Zn2SnMgO4 (space group No. 8), +3% uniaxial strain along [001] / rev-vdW-DF2 / V/N 12.7 A^3/atom
Ru3Pt (space group Imm2), +1.5% biaxial strain in the (001) plane / PBE / V/N 14.5 A^3/atom
ordered In0.75Ga0.25N (space group No. 156) / SevenNet-l3i5 (machine-learned potential) / V/N 15.0 A^3/atom
Ti2ZrO6 (space group No. 5), +1.5% biaxial strain in the (100) plane / rigid-ion Morse (force field) / V/N 22.0 A^3/atom